La4Ag3Au in Pmm2 | r2SCAN | formation energy from the elements: -0.4 eV per atom
Li3Tb2YS6 in C2/m | r2SCAN | nearest-neighbour Li–S distance: 2.73 angstrom | nearest-neighbour Y–S distance: 2.73 angstrom | nearest-neighbour Tb–S distance: 2.74 angstrom
tetragonal Bi₃Pd₄SnSr₂ in P-4m2, #115 | r2SCAN+rVV10 | interband contribution to ε_2 at 0.5 eV: 73 | interband contribution to ε_2 at 0.75 eV: 46 | interband contribution to ε_2 at 1 eV: 25 | interband contribution to ε_2 at 1.25 eV: 18 | interband contribution to ε_2 at 1.5 eV: 15 | interband contribution to ε_2 at 2 eV: 6.8
monoclinic F₈LiNaZn₂ in C2/m, #12 | r2SCAN | V/N: 12 Å³/atom
C11H19Cl2NO3RuS2 in P-1 | r2SCAN+rVV10 | m_h* (∥ b): 10 m_e
monoclinic HfK₂SnTe₄ in P2/m, #10 | r2SCAN+rVV10 | nearest-neighbour Hf–Te distance: 2.88 angstrom | nearest-neighbour Sn–Te distance: 3.11 angstrom | nearest-neighbour K–Te distance: 3.39 angstrom
monoclinic Ba₂GeSe₅ in P2₁/c, #14 | r2SCAN+rVV10 | m_e*: 0.77 m_e
monoclinic Cr₂HfO₉Sr₃ in C2, #5 | r2SCAN+U | mean Bader charge on strontium atoms: 1.63 e | mean Bader charge on chromium atoms: 2.10 e | mean Bader charge on hafnium atoms: 2.63 e | mean Bader charge on oxygen atoms: -1.30 e
orthorhombic Cr₃Cu₂S₈Ta in Pmma, #51 | r2SCAN | V/N: 18 Å³/atom
CrHfTaO6 in P42nm | r2SCAN+U | nearest-neighbour Ta–O distance: 1.97 angstrom | nearest-neighbour Cr–O distance: 2.00 angstrom | nearest-neighbour Hf–O distance: 2.06 angstrom
Sr6ZnRu2O12 in C2/m | r2SCAN | net magnetic moment μ: 0.0 μB per atom
orthorhombic EuHgRbSe₃ in Cmcm, #63 | r2SCAN+rVV10 | max. atomic-sphere spin moment m_s: 6.45 μ_B | ΔE (lowest non-altermagnetic order minus lowest altermagnetic order): -9.5 meV per magnetic atom
rhombohedral DyO₆RhSr₃ in R-3c, #167 | GW (G₀W₀@r2SCAN) (remark: 4f levels left out) | theoretical minimum direct energy gap: 4.29 eV | Z(VBM): 0.75 | quasiparticle weight at the conduction band minimum: 0.77
rhombohedral F₆MgRe in R-3, #148 | r2SCAN shifted to the HSE06 gap | ordinary-ray index of refraction at a wavelength of 589 nm: 1.52 | index of refraction along c at a wavelength of 589 nm: 1.53
tetragonal Br₂Cl₂K₂Mg in I4/mmm, #139 | r2SCAN+rVV10 shifted to the HSE06 gap | refractive index n (λ → ∞): 1.68 | clamped-ion dielectric permittivity ε(∞): 2.81 | n(589 nm): 1.70 | long-wavelength Δn: 0.016 | refractive-index anisotropy at 589 nm: 0.017 | ν_d: 42
Rb5P2Br2 in Cmce | r2SCAN+rVV10 | nearest-neighbour P–P distance: 2.18 angstrom | nearest-neighbour Rb–Br distance: 3.38 angstrom | nearest-neighbour Rb–P distance: 3.40 angstrom